Computed values

Formula, System, Theory, Remark, Transition level above valence band of Si0.5Ge0.5 (0/-1) [eV], Transition level below conduction band of Si0.5Ge0.5 (0/-1) [eV], Transition level above valence band of Si (0/-1) [eV], Transition level below conduction band of Si (0/-1) [eV], Transition level above valence band of Si0.5Ge0.5 (-1/-2) [eV], Transition level below conduction band of Si0.5Ge0.5 (-1/-2) [eV]
a Si vacancy near the interface of pseudomorphic Si0.5Ge0.5 on Si(001), "3.5 Å into the Si0.5Ge0.5 from interface 1, at a site bonded to 2 Ge + 2 Si", HSE06, one site in one model; this method missed its lab check, 0.37, 0.37, 0.88, 0.25, 0.51, 0.23